Computed values

formula, theory, remark, result
Ti2O3(01-12) on a ZnSe(110) substrate, r2SCAN+rVV10 with HSE06 band edges, this method failed a lab check: a barrier's change between two metals on one substrate, electron barrier 0.0300 eV; hole barrier 2.31 eV
V3Sb(111) on a trigonal La2O3(0001) substrate, r2SCAN+rVV10 with HSE06 band edges, this method failed a lab check: a barrier's change between two metals on one substrate, electron barrier 1.24 eV; hole barrier 4.04 eV
Ag(110) on a LiO(10-10) substrate, r2SCAN+rVV10 with HSE06 band edges, this method failed a lab check: a barrier's change between two metals on one substrate, electron barrier 2.83 eV; hole barrier 1.54 eV
Ti5Si4(001) on a Na2S5(001) substrate, r2SCAN+rVV10 with HSE06 band edges, this method failed a lab check: a barrier's change between two metals on one substrate, electron barrier 1.49 eV; hole barrier 1.29 eV
Ag(001)/LiF(001) (rock salt type) interface, r2SCAN+rVV10 with HSE06 band edges, -, electron barrier 5.93 eV
single-layer MoSSe (Se side down) contacted by RuAl(110), r2SCAN+rVV10 with HSE06 band edges, "this method failed a lab check: a barrier's change between two contacts, against spectra", electron barrier 0.916 eV; hole barrier 1.03 eV
Ba contact to AlP(110), r2SCAN with HSE06 band edges, this method failed a lab check: a barrier's change between two contacts on one III–V crystal; this method failed a lab check: a barrier's change between two nitrides or other such compounds on Si or Ge, electron barrier 0.428 eV; hole barrier 1.83 eV
I41/amd YSi2(001) on Fm-3m CaSe(100), r2SCAN+rVV10 with HSE06 band edges, this method failed a lab check: a barrier's change between two metals on one substrate, electron barrier 1.41 eV; hole barrier 1.43 eV
Mo(100) on a Na4OI2(001) substrate, r2SCAN+rVV10 with HSE06 band edges, this method failed a lab check: a barrier's change between two metals on one substrate, electron barrier 0.742 eV; hole barrier 2.98 eV
Pd2Si contact to Ga2AsSb(001), r2SCAN with HSE06 band edges, this method failed a lab check: a barrier's change between two contacts on one III–V crystal; this method failed a lab check: a barrier's change between two nitrides or other such compounds on Si or Ge, electron barrier 0.156 eV; hole barrier 0.255 eV
Li contact to InAs(001), r2SCAN with HSE06 band edges, this method failed a lab check: a barrier's change between two contacts on one III–V crystal; this method failed a lab check: a barrier's change between two nitrides or other such compounds on Si or Ge, electron barrier -1.11 eV; hole barrier 1.36 eV
Ti3InN(100) on an InSb(100) substrate, r2SCAN+rVV10 with HSE06 band edges, this method failed a lab check: a barrier's change between two metals on one substrate, electron barrier -0.0779 eV; hole barrier 0.167 eV